Simulation summary

formula; system; functional; remark; log10 kb (s⁻¹ per site, unit coverages) at 300 °C
formation of SiH3SiH2SiH2* and H* from Si3H8* on the Ni/Si-terminated NiSi(111) slab with Cl preadsorbed at an areal density of 6.9 nm⁻²; supercell area of 1.16 nm²; harmonic transition-state theory on rev-vdW-DF2; "this method missed its lab check on clean surfaces' barriers; the layer rearranges into a higher form than its reference, and a lower one may exist"; 9.4
the reaction IrCp(CO)* → Ir(CO)* + (Cp)* on Ir(100); -; harmonic transition-state theory on r2SCAN+rVV10//rev-vdW-DF2; the same calculation in rev-vdW-DF2 missed its lab check on barriers; 0.5
reaction O3* → O2* + O* on Ru(10-15) precovered with 0.6 p-cymene per nm²; 1.69 nm² cell, cymene: p-cymene; harmonic transition-state theory on r2SCAN+rVV10//rev-vdW-DF2; "the same calculation in rev-vdW-DF2 missed its lab check on clean surfaces' barriers; an adsorbed state may be short-lived; it may split as it lands; the search may have missed a lower arrangement of the layer; no saddle, as the path falls straight to the products; may be too fast, as any rise to the separated fragments isn't counted; a reactant or product has no intact minimum"; -20.5
the reaction O3* → O2* + O* on Rh(211) precovered with 1.7 (MeCp) per nm²; 1.78 nm² cell; harmonic transition-state theory on rev-vdW-DF2; "this method missed its lab check on clean surfaces' barriers; the layer rearranges into a lower form than its reference; it may split as it lands; the layer has a lower arrangement that the search missed; no saddle was found on the path"; -10.2
reaction MoCp(CO)2* → Mo(CO)2* + (Cp)* on Mo(110) precovered with 11.4 O per nm²; supercell area of 1.75 nm²; harmonic transition-state theory on optB88-vdW//rev-vdW-DF2; "the same calculation in rev-vdW-DF2 missed its lab check on clean surfaces' barriers; the layer rearranges into a higher form than its reference, and a lower one may exist; the layer has a lower arrangement that the search missed; the barrier may be far too high, as the path may not begin at the reactant's lowest pose; the surface itself rearranges; the saddle is mainly another motion than the bond's breaking"; 2.4